First-principles data

| crystal | symmetry | case | experimental value | method | remark | result |
|---|---|---|---|---|---|---|
| C2N2S | Pbca | +3% biaxial strain in the (100) plane | - | LDA | - | calculated band-gap energy 3.6 eV |
| Sr2Rh4NiP3 | P-4m2 | - | - | GGA-PBEsol | - | density of states within about 0.2 eV of the Fermi energy 0.740 states/eV per atom; spin polarisation near the Fermi level 0.26 %; largest single-site spin moment (m_max) 0.248 μ_B |
| MnFe2Si | Pm-3m | - | MnFe2Si (L2_1, Fm-3m): saturation moment per atom 0.583 μB | GGA-PBEsol | not the ground state | magnetic moment per atom 0.7 μ_B/atom |
| CoNi₄Al₅ | P3m1 | at 2 GPa | - | HSE | - | volume 13 Å³ per atom |
| Ni5Cu7 | P3m1 | -2.4% biaxial strain in the (0001) plane | - | MEAM (force field) | - | strain energy E_s 15.82 meV/atom; avg. in-plane stress (+ = tension) -9.934 GPa |
| C₁₄H₄O₁₂ | P1̄ | - | - | r2SCAN+D3(BJ) | - | orientationally averaged effective hole mass (harmonic average) 1.789 m_0 |
| CoNi2Cu2 | P-3m1 | - | - | EAM (force field) | - | bulk modulus B 148 GPa |
| TiSOCl₆ | P1̄ | -3% biaxial strain in the (001) plane, other dimensions held | - | HSEsol | - | calculated band-gap energy 3.5 eV |
| VTiTaB₃ | Imm2 | - | - | PET-OMat-S (machine-learned potential) | without LO-TO splitting | top zone-centre optical mode 652 cm-1 |
| FePt₄Ni₄ | I4/mmm | - | - | r²SCAN | - | density of states within about 0.2 eV of the Fermi energy 0.620 states/eV per atom; spin polarisation near the Fermi level -47.82 %; largest single-site spin moment (m_max) 3.286 μ_B |
| CsK₂Cr₃Te₆ | C2/m | spins ferromagnetic | - | LDA+U | - | magnetic moment per atom 0.8 μ_B/atom |
| Ce₄Pt₃AuIn₂ | Amm2 | - | - | PET-OMat-S (machine-learned potential) | - | lowest ω_opt(Γ) (< 0 if imaginary) 50.78 cm-1 |
| Fe₂As₂TeSe | P1̄ | - | - | r²SCAN | doubtful | m_e* 1.97 m_0 |
| C8H10FNO | P-1 | - | - | r2SCAN+D3(BJ) | doubtful | orientationally averaged effective hole mass (harmonic average) 4.910 m_0 |
| Na₂Li₂MgZnTe₄ | Cm | +1.2% uniaxial strain along [010] | - | GGA-PBEsol | - | m_e* 0.16 m_0 |
| Zr₂PtS₆ | P3̄m1 | - | - | rev-vdW-DF2 | - | elastic tensor component C33 38.71 GPa; elastic tensor component C44 14.92 GPa; Poisson's ratio from the Hill-averaged bulk and shear moduli 0.214; orientationally averaged effective hole mass (harmonic average) 0.966 m_0 |
| AlB₇P₆As₂ | P3m1 | - | - | GFN1-xTB (tight binding) | - | density of states within about 0.4 eV of the Fermi energy 0.128 states/eV per atom |
| Ta₂Co₆B | Fm3̄m | spins ferromagnetic | - | GGA-PBEsol | - | calculated band-gap energy 0.0 eV |
| BaSrCu₃O₅ | C2/m | C2/m order with 100% unlike pairs | - | SevenNet-l3i5 (machine-learned potential) | - | volume 15 Å³ per atom |
| Mn4CuC2As | P-6m2 | - | - | GGA-PBEsol | - | lowest ω_opt(Γ) (< 0 if imaginary) 82.83 cm-1 |
| SbGaSeTe₂ | R3m | - | - | rev-vdW-DF2 | - | calculated band-gap energy 0.0 eV |
| Rb2AuNiF6 | Fm-3m | - | - | r²SCAN | - | magnetic moment per atom 0.1 μ_B/atom |
| CuMo₈ | I4/mmm | - | - | EAM (force field) | - | elastic tensor component C44 106.0 GPa; Poisson's ratio from the Hill-averaged bulk and shear moduli 0.287; v_L (polycrystal) 6.119 km s⁻¹; S-wave velocity of the polycrystalline material 3.344 km s⁻¹; θ_D from elastic constants 446.0 K |
| Mg3Y4Co2 | P2/m | -1.5% uniaxial strain along [100] | - | r²SCAN | - | volume 24 Å³ per atom |
| NbRuIrCu | Pmmm | +2.4% biaxial strain in the (001) plane, other dimensions held | - | revTPSS | - | density of states within about 0.2 eV of the Fermi energy 0.950 states/eV per atom; ⟨v_F⟩ 2.822 10⁵ m/s; strain energy E_s 27.87 meV/atom; avg. in-plane stress (+ = tension) 12.72 GPa |
| BaAl₂SnO₆ | P4/mmm | at 8 GPa | - | LDA | - | density of states within about 0.2 eV of the Fermi energy 0.188 states/eV per atom |
| Fe2Rh5Pt | I4/mmm | +3% biaxial strain in the (001) plane | - | r²SCAN | - | density of states within about 0.2 eV of the Fermi energy 0.778 states/eV per atom; spin polarisation near the Fermi level -8.22 %; largest single-site spin moment (m_max) 3.392 μ_B; strain energy E_s 21.10 meV/atom; avg. in-plane stress (+ = tension) 7.926 GPa |
| Ge₈SiC₇ | P3m1 | at 1.5 GPa | - | r2SCAN+rVV10 | - | density of states within about 0.4 eV of the Fermi energy 0.227 states/eV per atom |
| antiperovskite Cr₃SnN | - | - | - | GGA-PBEsol | - | magnetic moment per atom 0.0 μ_B/atom |
| Zr₂NiGeSi | C2/m | - | - | HSE | - | volume 16 Å³ per atom |
| CaCrS₂ | P4/nmm | - | - | LDA | - | ΔE_f -1.2 eV/atom |
| Pt₂In | P6₃/mmc | at 15 GPa | - | r2SCAN+SOC | - | volume 16 Å³ per atom |